InGaZnO4 in P2/m, vacancy of Zn, Ga and Zn ordered in rows, charge +1, spin 1/2, about C1 symmetry, nucleus: Ga with 5 O at 1.86 to 2.07 Å, 2.88 Å from the atom with the most spin by DD-PBE0 on HSE06 geometries (remark: the state is in doubt; the isotropic part lacks core polarization) → isotropic ⁶⁹Ga hyperfine coupling a -30.5 MHz, axial ⁶⁹Ga hyperfine coupling b (A∥ = a + 2b) 0.55 MHz
alpha-GaN, Li_Ga, charge +1, spin 3/2, about Cs symmetry, nucleus: Ga with 4 N at 1.93 to 1.96 Å, 1.96 Å from the atom with the most spin, mean of 2 alike by r2SCAN on HSE06 geometries (remark: a lower, rearranged state exists; the ground state is unsure; the isotropic part lacks core polarization; in a test radical the isotropic part was over 25% off the all-electron value) → isotropic ⁶⁹Ga hyperfine coupling a -34.6 MHz, axial ⁶⁹Ga hyperfine coupling b (A∥ = a + 2b) 0.56 MHz
zinc-blende GaAs, Ga_As, charge -1, spin 1/2, about C3v symmetry, nucleus: Ga with 1 Ga at 2.39 Å and 3 As at 2.46 to 2.50 Å, 2.39 Å from the atom with the most spin, mean of 3 alike by DD-PBE0 on HSE06 geometries (remark: rough, as it's sensitive to the k-mesh; the isotropic part lacks core polarization) → isotropic ⁶⁹Ga hyperfine coupling a 22.9 MHz, axial ⁶⁹Ga hyperfine coupling b (A∥ = a + 2b) 5.92 MHz
beta-Ga2O3 in C2/m, N on O's site next to N on O's site, charge +1, spin 1/2, on the O site with 3 Ga at a mean 1.87 Å and the O site with 3 Ga at a mean 1.87 Å, about C2h symmetry, nucleus: Ga with 3 O at 1.82 to 1.87 Å and 1 N at 1.97 Å, 1.97 Å from the atom with the most spin, mean of 4 alike by HSE06 (remark: this charge is never the stable one; the isotropic part lacks core polarization) → isotropic ⁶⁹Ga hyperfine coupling a -9.10 MHz, axial ⁶⁹Ga hyperfine coupling b (A∥ = a + 2b) 5.97 MHz
zinc-blende GaP, V_P, charge +2, spin 1/2, about C3v symmetry, nucleus: Ga with 4 P at 2.35 to 2.39 Å, 3.66 Å from the atom with the most spin, mean of 3 alike by PBEsol on HSE06 geometries (remark: this charge is never the stable one; the isotropic part lacks core polarization) → isotropic ⁶⁹Ga hyperfine coupling a 12.1 MHz, axial ⁶⁹Ga hyperfine coupling b (A∥ = a + 2b) 1.43 MHz